Calculated properties

compound  symmetry  system  functional  remark  result
NbAuAl  #107  (1 0 0) face, film 8.9 angstroms in thickness  DFT-PBEsol  -  DOS near E_F (about ±0.2 eV) 0.589 states/eV per atom
TaRu3  -  (0001)-oriented slab, thickness of about 9 Å, with substitution of the outermost Ru by Rh  DFT-PBEsol  -  DOS near E_F (about ±0.2 eV) 1.023 states/eV per atom
ScZrRuCo  P4mm  (110) surface, 4.5 Å film  DFT-PBEsol  -  DOS near E_F (about ±0.2 eV) 0.848 states/eV per atom
HfAg  -  (001) film, about 13 Å thick, with Ti for the outermost Hf  DFT-HSE06  -  DOS near E_F (about ±0.2 eV) 0.279 states/eV per atom; spin polarization ratio near the Fermi energy -49.64 %; maximum local spin moment 1.381 Bohr magnetons
Al8Si  #139  (1 0 1) face, film 7.2 angstroms in thickness  DFT-r2SCAN  doubtful  DOS near E_F (about ±0.2 eV) 0.459 states/eV per atom
Co2N  #162  (11-20) face, film 9.3 angstroms in thickness  DFT-PBEsol  -  DOS near E_F (about ±0.2 eV) 1.162 states/eV per atom; spin polarization ratio near the Fermi energy -32.84 %; maximum local spin moment 0.898 Bohr magnetons
Ni4CuSn  C2/m  -  vdW-DF  -  DOS near E_F (about ±0.2 eV) 0.834 states/eV per atom
La6GaSn2  -  (10-10) film, about 7 Å thick (on the ordered crystal's own axes), with Ce for the outermost La  PBEsol+SOC  -  DOS near E_F (about ±0.2 eV) 2.872 states/eV per atom; maximum local spin moment 0.979 Bohr magnetons; largest single-atom μ_orb (magnitude) 0.789 Bohr magnetons